At the r2SCAN meta-GGA level, orthorhombic Al₂O₃ [Pbcn] shows an a-axis lattice thermal conductivity at 300 K (r2SCAN, phonon BTE) of 19.54 W/mK, a lattice contribution to the thermal conductivity along b at 300 K (Boltzmann transport, r2SCAN meta-GGA) of 23.37 W/mK, a lattice thermal conductivity κL in the c direction at 300 K from the phonon BTE with the r2SCAN functional of 19.73 W/mK, a phonon mean free path at 50% cumulative lattice thermal conductivity at 300 K (BTE, r2SCAN) of 30.2 nm, a proportion of heat-carrying phonon scattering due to four-phonon interactions in an r2SCAN BTE calculation at 300 K of 3.0 % and a lattice thermal conductivity along the most conductive direction at 300 K (BTE, r2SCAN) of 23.37 W/mK. Measurements on Al2O3 (corundum, R-3c) find a thermal conductivity of 0.3 W/(cm K), or 30 W/(m K) (in the basal plane, 298 K). Measurements on Al2O3 (sapphire, R-3c) find a thermal conductivity of 40 W/(m K) (single crystal, along c, 298 K).

According to r2SCAN meta-GGA, Ti2Nb5Mo4 [I4/mmm] has a rigidity modulus of 19 GPa and an E of 55 GPa.

According to a fit to the RPA's screening (on r2SCAN's bands), triclinic Ga₂Ge₄O₁₁ [P1̄] has an inverse screening radius of 1.33 Å⁻¹.

At the GGA-PBEsol level, hexagonal Hf₂GaC [P6₃/mmc] shows a logarithmic average phonon frequency ω_log of 16.4 meV and a λ⟨ω²⟩ of 202 meV².